DFT results

WC run on Ti5AlPb2 (I4/mcm), (101) surface, 9.3 Å film finished: work function φ = 3.6 eV